Computed values

At the PBE level, Cd3HgTe4 (#215) (remark: doubtful: it includes the strain energy of another functional's geometry) shows a mixing enthalpy with respect to F-43m HgTe and F-43m CdTe of 3.533 meV per atom.